Calculated properties

With r2SCAN on HSE06 geometries, we obtain for zirconium-site palladium in baddeleyite (ZrO2) (q = -3, S = 1/2, approximately C1 symmetry) a net unpaired spin on all oxygen atoms combined of 0.23 electrons, a net unpaired spin on all palladium atoms combined of 0.73 electrons and a net unpaired spin on all zirconium atoms combined of 0.04 electrons.

With r2SCAN on HSE06 geometries, we obtain for yttrium-site silicon adjacent to yttrium-site zirconium in cubic Y2O3 (Ia-3, no. 206) (net charge +1, electron spin 1/2, host Y sites with 6 bonds to O averaging 2.28 Å and 6 averaging 2.28 Å, symmetry close to C1) (remark: this charge is never the stable one) a net unpaired spin on all oxygen atoms combined of 0.34 electrons, a net unpaired spin on all silicon atoms combined of 0.01 electrons, a net unpaired spin on all yttrium atoms combined of 0.21 electrons and a net unpaired spin on all zirconium atoms combined of 0.44 electrons.

With DD-PBE0 on HSE06 geometries, we obtain for Zn on Sn's site next to a vacancy of O in rutile SnO2 (P42/mnm) (charge +1, spin 1/2, about Cs symmetry) a net unpaired spin on all oxygen atoms combined of 1.02 electrons, a net unpaired spin on all tin atoms combined of -0.01 electrons and a net unpaired spin on all zinc atoms combined of 0.00 electrons.